Calculated properties

Task: estimate the HSE06 ΔSCF on r2SCAN geometries result for an oxygen interstitial defect (Oᵢ) in AlN (charge -2, atom: Al with 1 O at 1.79 Å and 4 N at 1.96 to 2.01 Å, 1.8 Å from the defect) (remark: such values missed their lab check, which had only other elements).
Answer: Al 2p core-level binding energy shift from the defect-free crystal -1.26 eV

Task: estimate the r2SCAN ΔSCF result for Tc on Al's site in α-Al2O3 (R-3c) (charge -2, atom: Al with 6 O at 1.91 to 1.96 Å, 2.5 Å from the defect) (remark: such values missed their lab check, which had only other elements).
Answer: Al 2p core-level binding energy shift from the defect-free crystal -1.16 eV, Al 2p BE shift due to initial-state effects, relative to the perfect lattice -0.97 eV and screening contribution to the Al 2p binding-energy shift with respect to the pristine crystal -0.19 eV

Task: estimate the HSE06 ΔSCF result for an Al atom (bonded to 6 O at 1.78 to 2.25 Å; 4.3 Å into the amorphous Al2O3 from the interface) in a stack of Al₂O₃ on the Ga-terminated GaAs(001) surface (remark: atoms' shifts narrowly missed their lab check; one small model of the interface; the frozen core made Al's shifts 12% off in test molecules).
Answer: Al 2p chemical shift from the average binding energy in the bulk-like region of the amorphous Al₂O₃ -0.21 eV

Q: What does r2SCAN ΔSCF on HSE06 geometries give for an Al atom (bonded to 4 O at 1.72 to 2.02 Å; 1.8 Å from the defect's centre; 1.6 Å into the amorphous Al2O3 from the interface) at an O vacancy (charge 0; 1.9 Å into the amorphous Al2O3 from the interface) in a stack of a-HfO₂/a-Al₂O₃ stack (remark: atoms' shifts narrowly missed their lab check; one small model of the interface; the frozen core made Al's shifts 12% off in test molecules)?
A: The Al 2p binding energy shift with respect to the same atom without the defect is -0.75 eV.

Q: What does HSE06 ΔSCF give for an Al atom (bonded to 4 O at 1.75 to 1.83 Å; 4.8 Å into the amorphous Al2O3 from the interface at the Ga face (0001) of Al0.25Ga0.75N) in a stack of Al₂O₃/Al₀.₂₅Ga₀.₇₅N(0001) interface (remark: atoms' shifts narrowly missed their lab check; one small model of the interface; the glass has partly ordered; the frozen core made Al's shifts 12% off in test molecules; includes this model's interface dipole)?
A: The Al 2p chemical shift from the average binding energy in the bulk-like region of the Al₀.₂₅Ga₀.₇₅N is 1.61 eV.

Q: What does PBEsol ΔSCF on HSE06 geometries give for an Al atom (bonded to 5 O at 1.81 to 2.21 Å; 1.4 Å into the amorphous Al2O3 from the interface) in a stack of Al₂O₃ on the In-terminated InAs(001) surface (remark: atoms' shifts narrowly missed their lab check; one small model of the interface; the frozen core made Al's shifts 12% off in test molecules)?
A: The Al 2p chemical shift from the average binding energy in the bulk-like region of the amorphous Al₂O₃ is 0.36 eV, the initial-state Al 2p CLS (vs. a-Al₂O₃ interior average) is 0.75 eV and the final-state term of ΔEB(Al 2p) relative to the mean line inside the a-Al₂O₃ is -0.39 eV.

Q: What does r2SCAN ΔSCF give for the aluminum–fluorine complex (Al_Zr–F_O) in monoclinic ZrO₂ (P2₁/c, No. 14) (charge 0, on the O site with 3 Zr at 2.05 to 2.16 Å, atom: Al with 5 O at 1.84 to 2.00 Å and 1 F at 2.36 Å, part of the defect) (remark: such values missed their lab check, which had only other elements)?
A: The ΔEB(Al 2p) relative to Al_Zr (q = -1) is 0.27 eV, the initial-state contribution to the Al 2p core-level shift relative to substitutional Al on the Zr site in charge state -1 is 0.21 eV and the final-state component of the Al 2p CLS (vs. Al_Zr with q = -1) is 0.06 eV.

Q: What does LAK ΔSCF on r2SCAN geometries give for an Al atom (bonded to 8 Ti at 2.66 to 2.78 Å and 1 La at 3.31 Å; bonded to the added La; 0.4 Å into the electrode from the electrode's outer plane) at La on Hf's site (2.8 Å into the monoclinic HfO2(001) from the electrode's outer plane) in a stack of Ti₃AlC(001)/m-HfO₂(001)/Ti₃AlC(001) MIM structure (remark: atoms' shifts narrowly missed their lab check; one small model of the interface; the stack's own moments are left out; the frozen core made Al's shifts 12% off in test molecules)?
A: The Al 2p BE shift vs. the mean BE inside the defect-free electrode is -0.71 eV.

Task: estimate the r2SCAN ΔSCF on HSE06 geometries result for an Al atom (bonded to 4 O at 1.71 to 1.85 Å; 2.1 Å from the defect's centre; 0.5 Å into the amorphous Al2O3 from the interface) at an O vacancy (charge +2; 0.5 Å into the amorphous SiO2 from the interface) in a stack of a-Al₂O₃/a-SiO₂ stack (remark: atoms' shifts narrowly missed their lab check; one small model of the interface; the frozen core made Al's shifts 12% off in test molecules).
Answer: Al 2p binding energy shift with respect to the same atom without the defect 2.36 eV

Task: estimate the r2SCAN ΔSCF on HSE06 geometries result for an Al atom (bonded to 3 O at 1.79 to 1.84 Å and 1 Al at 2.62 Å; 1.5 Å from the defect's centre; 4.7 Å into the amorphous Al2O3 from the interface) at an O vacancy (charge 0; 5.2 Å into the amorphous Al2O3 from the interface) in a stack of a-ZrO₂/a-Al₂O₃ stack (remark: atoms' shifts narrowly missed their lab check; one small model of the interface; the frozen core made Al's shifts 12% off in test molecules).
Answer: Al 2p binding energy shift with respect to the same atom without the defect -1.17 eV

Task: estimate the r2SCAN ΔSCF result for an Al atom (bonded to 3 O at 1.81 to 2.02 Å and 1 W at 2.69 Å; 2.6 Å into the amorphous Al2O3 from the electrode's outer plane) in a stack of a-Al₂O₃ between tungsten (110) contacts (remark: atoms' shifts narrowly missed their lab check; one small model of the interface; the stack has a lower, rebuilt form; the shift's zero is unsure by a few tenths of an eV; the frozen core made Al's shifts 12% off in test molecules).
Answer: Al 2p BE shift (reference: mean peak position in amorphous Al₂O₃, 3–5.5 Å from the metal) -1.62 eV

Task: estimate the PBEsol ΔSCF on HSE06 geometries result for an Al atom (bonded to 5 O at 1.82 to 1.92 Å; 4.6 Å into the amorphous Al2O3 from the interface) in a stack of a-Al₂O₃/a-Si₃N₄ stack (remark: atoms' shifts narrowly missed their lab check; one small model of the interface; the frozen core made Al's shifts 12% off in test molecules).
Answer: Al 2p chemical shift from the average binding energy in the bulk-like region of the amorphous Al₂O₃ 0.28 eV, initial-state Al 2p CLS (vs. a-Al₂O₃ interior average) 0.35 eV and final-state term of ΔEB(Al 2p) relative to the mean line inside the a-Al₂O₃ -0.07 eV

Q: What does r2SCAN ΔSCF on HSE06 geometries give for an Al atom (bonded to 6 O at 1.85 to 2.10 Å; 6.2 Å into the amorphous Al2O3 from the interface) in a stack of Al₂O₃/Si(001) interface (remark: atoms' shifts narrowly missed their lab check; one small model of the interface; the frozen core made Al's shifts 12% off in test molecules)?
A: The Al 2p chemical shift from the average binding energy in the bulk-like region of the amorphous Al₂O₃ is -0.24 eV.

Task: estimate the PBEsol ΔSCF on r2SCAN geometries result for the aluminum–carbon complex (Al_Hf–C_O) in ordered Hf₀.₅Zr₀.₅O₂ (Pc, No. 7) (polar orthorhombic phase, Hf and Zr in alternate (001) planes, charge +3, on the O site with 2 Hf at 2.04 to 2.13 Å and 1 Zr at 2.17 Å, atom: Al with 4 O at 1.80 to 1.93 Å, 1 C at 1.96 Å, 1 Hf at 2.89 Å and 1 Zr at 2.91 Å, part of the defect) (remark: such values missed their lab check, which had only other elements).
Answer: ΔEB(Al 2p) relative to Al_Hf (q = -1) -0.40 eV

Q: What does HSE06 ΔSCF give for an Al atom (bonded to 4 O at 1.75 to 1.81 Å; 2.1 Å from the defect's centre; 2.0 Å into the amorphous Al2O3 from the interface) at an O vacancy (charge +2; 1.2 Å into the amorphous Al2O3 from the interface) in a stack of amorphous Al₂O₃ film on bixbyite-phase In₂O₃(001) (remark: atoms' shifts narrowly missed their lab check; one small model of the interface; the frozen core made Al's shifts 12% off in test molecules; not converged with the cell's size)?
A: The Al 2p core-level shift with respect to the mean binding energy in the interior of a-Al₂O₃ without the defect is 0.96 eV.

Q: What does PBEsol ΔSCF on r2SCAN geometries give for the aluminum–oxygen complex (Al_C–O_C) in cubic diamond (C) (charge -1, atom: Al with 1 O at 1.67 Å and 4 C at 1.79 to 2.23 Å, part of the defect) (remark: such values missed their lab check, which had only other elements)?
A: The ΔEB(Al 2p) relative to Al_C (q = -1) is 1.01 eV.

Task: estimate the PBEsol ΔSCF on HSE06 geometries result for an Al atom (bonded to 4 O at 1.70 to 1.79 Å; 1.4 Å into the amorphous Al2O3 from the interface) in a stack of Al₂O₃-covered, cation-terminated In₀.₅Ga₀.₅As(001) (remark: atoms' shifts narrowly missed their lab check; one small model of the interface; the alloy is an ordered stand-in; the frozen core made Al's shifts 12% off in test molecules).
Answer: Al 2p chemical shift from the average binding energy in the bulk-like region of the amorphous Al₂O₃ -0.47 eV, initial-state Al 2p CLS (vs. a-Al₂O₃ interior average) -0.28 eV and final-state term of ΔEB(Al 2p) relative to the mean line inside the a-Al₂O₃ -0.19 eV

Q: What does r2SCAN ΔSCF give for the aluminum–vacancy complex (Al_Ga–V_O) in InGaZnO₄ (P2/m, No. 10) (Ga and Zn ordered in rows, charge 0, on the O site with 2 Ga at 1.88 to 2.15 Å and 2 Zn at 1.97 Å, atom: Al with 4 O at 1.76 to 1.78 Å, part of the defect) (remark: such values missed their lab check, which had only other elements)?
A: The ΔEB(Al 2p) relative to Al_Ga (q = 0) is -0.18 eV, the initial-state contribution to the Al 2p core-level shift relative to substitutional Al on the Ga site in charge state 0 is -0.19 eV and the final-state component of the Al 2p CLS (vs. Al_Ga with q = 0) is 0.01 eV.

Task: estimate the HSE06 ΔSCF on r2SCAN geometries result for the aluminum–carbon complex (Al_Si–C_Si) in Si (charge -1, atom: Al with 1 C at 2.09 Å and 3 Si at 2.47 Å, part of the defect) (remark: such values missed their lab check, which had only other elements; one k-point can split like atoms by about 0.3 eV).
Answer: ΔEB(Al 2p) relative to Al_Si (q = -1) 0.73 eV

Q: What does HSE06 ΔSCF give for an Al atom (bonded to 1 H at 1.80 Å and 5 O at 1.87 to 2.03 Å; bonded to the added H; 4.2 Å into the amorphous Al2O3 from the interface at the N face (000-1) of GaN) at interstitial H (charge -1; 5.0 Å into the amorphous Al2O3 from the interface at the N face (000-1) of GaN) in a stack of Al2O3 on GaN(0001) (remark: atoms' shifts narrowly missed their lab check; one small model of the interface; the glass has partly ordered; the frozen core made Al's shifts 12% off in test molecules)?
A: The Al 2p binding energy shift with respect to the same atom without the defect is -0.81 eV.

Task: estimate the r2SCAN ΔSCF result for an Al atom (bonded to 4 O at 1.77 to 1.82 Å; 2.1 Å from the defect's centre; 2.5 Å into the amorphous Al2O3 from the electrode's outer plane) at an O vacancy (3.9 Å into the amorphous Al2O3 from the electrode's outer plane) in a stack of Mo(110)/a-Al₂O₃/Mo(110) (+6.2 O/nm²) (remark: atoms' shifts narrowly missed their lab check; one small model of the interface; the stack has a lower, rebuilt form; includes a wider rearrangement of the stack; the frozen core made Al's shifts 12% off in test molecules).
Answer: Al 2p binding energy shift with respect to the same atom without the defect 0.29 eV

Task: estimate the HSE06 ΔSCF result for an Al atom (bonded to 4 O at 1.72 to 1.78 Å; 3.4 Å from the defect's centre; 0.9 Å into the amorphous InGaZnO4 from the interface) at an O vacancy with added 2 F (charge 0; 0.5 Å into the amorphous Al2O3 from the interface) in a stack of a-Al₂O₃/a-InGaZnO₄ stack (remark: atoms' shifts narrowly missed their lab check; one small model of the interface; includes a wider rearrangement of the stack; atoms move off their sites; the frozen core made Al's shifts 12% off in test molecules).
Answer: Al 2p binding energy shift with respect to the same atom without the defect 0.14 eV

Q: What does HSE06 ΔSCF give for an Al atom (bonded to 6 O at 1.82 to 2.16 Å; 4.1 Å into the amorphous Al2O3 from the interface) in a stack of amorphous Al2O3 on amorphous In3GaZn2O8 (remark: atoms' shifts narrowly missed their lab check; one small model of the interface; the frozen core made Al's shifts 12% off in test molecules)?
A: The Al 2p chemical shift from the average binding energy in the bulk-like region of the amorphous Al₂O₃ is 0.00 eV.

Task: estimate the r2SCAN ΔSCF on HSE06 geometries result for an Al atom (bonded to 6 O at 1.81 to 2.02 Å; 2.1 Å into the amorphous Al2O3 from the interface) in a stack of a-Al₂O₃/a-InGaZn₄O₇ stack (remark: atoms' shifts narrowly missed their lab check; one small model of the interface; the frozen core made Al's shifts 12% off in test molecules).
Answer: Al 2p chemical shift from the average binding energy in the bulk-like region of the amorphous Al₂O₃ -0.43 eV

Task: estimate the PBEsol ΔSCF on HSE06 geometries result for an Al atom (bonded to 1 H at 1.69 Å and 4 O at 1.84 to 1.92 Å; bonded to the added H; 3.6 Å into the amorphous Al2O3 from the interface) at interstitial H (charge -1; 2.3 Å into the amorphous Al2O3 from the interface) in a stack of (100)-oriented orthorhombic Hf₀.₅Zr₀.₅O₂ on amorphous Al₂O₃ (remark: atoms' shifts narrowly missed their lab check; one small model of the interface; the alloy is an ordered stand-in; includes a wider rearrangement of the stack; atoms move off their sites; the frozen core made Al's shifts 12% off in test molecules).
Answer: Al 2p binding energy shift with respect to the same atom without the defect -0.49 eV, Al 2p core-level shift in the initial-state approximation, with respect to the same atom in the absence of the defect -0.29 eV and core-hole screening contribution to the Al 2p shift with respect to the same atom in the absence of the defect -0.20 eV

Q: What does LAK ΔSCF on r2SCAN geometries give for an Al atom (bonded to 4 O at 1.75 to 1.81 Å; 5.4 Å into the amorphous Al2O3 from the electrode's outer plane) in a stack of a-Al₂O₃ between platinum (111) contacts (remark: atoms' shifts narrowly missed their lab check; one small model of the interface; the shift's zero is unsure by a few tenths of an eV; the frozen core made Al's shifts 12% off in test molecules)?
A: The Al 2p BE shift (reference: mean peak position in amorphous Al₂O₃, 3–5.5 Å from the metal) is 0.46 eV.

Task: estimate the r2SCAN ΔSCF on HSE06 geometries result for an Al atom (bonded to 5 O at 1.79 to 1.98 Å; 5.5 Å into the amorphous Al2O3 from the interface) in a stack of a-Al₂O₃/a-InGa₃Zn₂O₈ stack (remark: atoms' shifts narrowly missed their lab check; one small model of the interface; the frozen core made Al's shifts 12% off in test molecules).
Answer: Al 2p chemical shift from the average binding energy in the bulk-like region of the amorphous Al₂O₃ 0.00 eV

Q: What does HSE06 ΔSCF on HSE06+D3(BJ) geometries give for an Al atom (bonded to 5 O at 1.81 to 2.12 Å; 3.0 Å into the amorphous Al2O3 from the interface) in a stack of a-Al₂O₃/SnO(001) (remark: atoms' shifts narrowly missed their lab check; one small model of the interface; the frozen core made Al's shifts 12% off in test molecules)?
A: The Al 2p chemical shift from the average binding energy in the bulk-like region of the amorphous Al₂O₃ is -0.01 eV.

Q: What does HSE06 ΔSCF on r2SCAN geometries give for the aluminum–tin complex (Al_Zn–Sn_Zn) in ZnO (charge +1, atom: Al with 4 O at 1.76 to 1.80 Å, part of the defect) (remark: such values missed their lab check, which had only other elements)?
A: The ΔEB(Al 2p) relative to Al_Zn (q = +1) is -0.28 eV.

Task: estimate the HSE06 ΔSCF on r2SCAN geometries result for the vacancy–vacancy complex (V_Al–V_O) in rhombohedral perovskite LaAlO₃ (charge -1, atom: Al with 6 O at 1.82 to 1.92 Å, 3.8 Å from the defect) (remark: such values missed their lab check, which had only other elements).
Answer: Al 2p core-level binding energy shift from the defect-free crystal -0.46 eV

Task: estimate the PBEsol ΔSCF on r2SCAN geometries result for an Al atom (bonded to 4 O at 1.86 to 1.99 Å and 1 N at 1.92 Å; 2.1 Å into the amorphous Al2O3 from the electrode's outer plane) in a stack of amorphous Al2O3 between TiN(001) electrodes (remark: atoms' shifts narrowly missed their lab check; one small model of the interface; the stack has a lower, rebuilt form; the shift's zero is unsure by a few tenths of an eV; the frozen core made Al's shifts 12% off in test molecules).
Answer: Al 2p BE shift (reference: mean peak position in amorphous Al₂O₃, 3–5.5 Å from the metal) -0.20 eV, initial-state component of the Al 2p BE shift (vs. mean BE 3–5.5 Å from the metal in a-Al₂O₃) 0.35 eV and final-state contribution to the Al 2p core-level shift relative to the mean line in amorphous Al₂O₃ 3 to 5.5 Å from the metal -0.55 eV

Task: estimate the HSE06 ΔSCF result for an Al atom (bonded to 4 O at 1.74 to 1.79 Å; 3.5 Å from the defect's centre; 3.7 Å into the amorphous Al2O3 from the interface) at an O vacancy (charge +2; 5.4 Å into the amorphous Al2O3 from the interface) in a stack of non-crystalline Al₂O₃ on the (2̄01) plane of beta-phase Ga₂O₃ (remark: atoms' shifts narrowly missed their lab check; one small model of the interface; the glass has partly ordered; includes a wider rearrangement of the stack; atoms move off their sites; the frozen core made Al's shifts 12% off in test molecules).
Answer: Al 2p core-level shift with respect to the mean binding energy in the interior of a-Al₂O₃ without the defect 0.53 eV